Q: What does r²SCAN give for 2H-zinc(II) sulfide?
A: The electronic permittivity by r2SCAN is 5.38.
Experimentally, ZnS (phase not stated) has an electronic permittivity of 5.13.